Simulation summary

compound & space group & system & method & remark & result \\
\hline
triclinic As3 Ba3 N8 O6 P3 & No. 1 & - & GGA-PBEsol & doubtful: the cell isn't fully relaxed & formation enthalpy -1.29 eV/atom \\
hcp Ar & - & - & HSE06+D3 & - & average volume per atom 42.5 Å^3/atom \\
HfMoSi & Ima2 & - & GGA-PBEsol & - & v$_L$ (polycrystal) 5.705 km/s; polycrystalline transverse sound velocity 3.236 km/s; Debye temperature from elastic constants 424.8 K \\
orthorhombic Cu1 Ta1 & No. 65 & lattice fixed to that of TaAl & GGA-PBEsol & - & room-temperature resistivity 23.7 micro-ohm cm \\
tetragonal Mg4 S2 Se1 Te1 & No. 121 & - & GGA-PBEsol & - & average electron effective mass 0.24 m₀ \\
monoclinic Bi1 Na3 Sb2 Te6 & No. 12 & - & PET-MAD-S 1.6 (machine-learned potential) & - & average volume per atom 32.2 Å^3/atom \\
trigonal Al2 As3 B4 Sb3 & No. 156 & - & CAM-B3LYP+SOC & - & average volume per atom 18.8 Å^3/atom \\
tetragonal Al1 Ga2 P3 & No. 119 & +1.5% (001) biaxial strain & PET-OMat-S (machine-learned potential) & - & direction-averaged lattice contribution to the thermal conductivity at 300 K 38.22 W m-1 K-1; κ$_L$ (⊥ c, 300 K) 42.52 W m-1 K-1; average κ$_L$ at 300 K (isotopically pure) 39.26 W m-1 K-1 \\
Sr2AuAs & Fm-3m & - & RS-DDH & - & calculated band gap 0.70 eV \\
monoclinic Ni5 V1 & No. 12 & +1.5% strain along the [001] axis, no transverse cell relaxation & PET-OMat-S (machine-learned potential) & without LO-TO splitting & ω$_{max}$(Γ) 267 cm^-1 \\
Mg3Zn4S7 & R3m & - & GGA-PBEsol & - & C$_{13}$ 43.01 GPa; C$_{33}$ 122.3 GPa; C$_{44}$ 19.45 GPa; Poisson's ratio (Voigt–Reuss–Hill average) 0.337; v$_L$ (polycrystal) 5.616 km/s; polycrystalline transverse sound velocity 2.787 km/s \\
tetragonal Ge1 Hf4 S4 Si3 & No. 121 & - & rVV10 & - & formation enthalpy -1.13 eV/atom \\
orthorhombic As1 Nb1 P1 Ta1 & No. 25 & -2% (001) biaxial strain & HSE & - & average volume per atom 16.1 Å^3/atom \\
orthorhombic Ge1 Ta5 & No. 65 & - & r2SCAN+SOC & - & formation enthalpy -0.12 eV/atom \\
cubic Ge1 Ir1 Mo1 & No. 216 & - & vdW-DF3-opt2 & - & average volume per atom 17.2 Å^3/atom \\
monoclinic S1 Se1 Si1 & No. 9 & lattice fixed to that of GeSSe & HSE & - & calculated band gap 3.79 eV \\